First-principles data

| crystal | case | method | remark | result |
|---|---|---|---|---|
| hydroxylated monoclinic HfO2(001), with 7.6 bridging OH per nm², then modified (added HF: 0.9 per nm²) | recoil ejection of HfF from the surface, kick along the outward normal to the group HfF as a whole, which has 6 Hf-O bonds to the surface and whose Hf lies 1.90 Å below the highest atom, 1.06 nm² cell at 0 K | r2SCAN+rVV10 on r2SCAN geometries | not checked against measurements | frozen-atom removal energy (to take neutral HfF far away with every atom frozen) 21.08 eV |
| 2×1-reconstructed Si0.5Ge0.5(100) with one H on each dimer atom, modified by adding O at 6.5 per nm² | recoil ejection of SiH from the surface, kick along the outward normal to the group SiH as a whole, which has 3 Si-O bonds to the surface and whose Si lies 1.21 Å below the highest atom, 1.22 nm² cell at 0 K | r²SCAN | not checked against measurements | frozen-atom removal energy (to take neutral SiH far away with every atom frozen) 14.42 eV |
| hydrogen-terminated silicon (110) surface (one H per topmost atom) after uptake of 3.2 HCl per square nanometer | recoil ejection of H from the surface, kick along the outward normal to the H atom, which has 1 H-Si bond to the surface and lies 0.97 Å below the highest atom, 1.25 nm² cell at 0 K | RPBE on r2SCAN geometries | the same calculation in r2SCAN missed its lab check on differences between elements' cohesive energies | frozen-atom removal energy (to take neutral H far away with every atom frozen) 3.55 eV |